First-principles data

formula	symmetry	functional	result
Pb₆SSe₂Te₃	No. 12	LAK	V/N 34 Å^3/atom
Al₂In₄Y₃	No. 12	r2SCAN+SOC	computed energy gap 0.0 eV